Simulation summary

Ge diffusion via vacancies in palladium silicide (P-62m, no. 189) (on Pd's site, paired with a vacancy of Pd) was studied in PBEsol on r2SCAN geometries (remark: not checked against measurements; activation energies built on it missed their lab check), where its migration barrier (within the (001) plane) equals 1.26 eV, its upper bound on the migration barrier (in all three dimensions) equals 1.93 eV and its top of the highest hop in which the guest moves (above the lowest guest-vacancy pair) equals 0.99 eV.
the reaction Ru(EtCp)(dmpd)* + O* → Ru(EtCp)* + CH3C(CH2)CHC(CH3)CH2O* on Ru(0001) precovered with 5.0 O per nm² (1.59 nm² cell, dmpd: 2,4-dimethylpentadienyl) was studied in harmonic transition-state theory on r2SCAN+rVV10//rev-vdW-DF2 (remark: the same calculation in rev-vdW-DF2 missed its lab check on clean surfaces' barriers; the path may rise further; only an estimate, as no saddle converged; may be too fast, as any rise to the separated fragments isn't counted), where its log10 of the forward rate constant in s⁻¹ (200 °C, per site at unit coverages) equals -19.9, its log10 of the forward rate constant in s⁻¹ (300 °C, per site at unit coverages) equals -14.1 and its log10 of the forward rate constant in s⁻¹ (400 °C, per site at unit coverages) equals -10.1.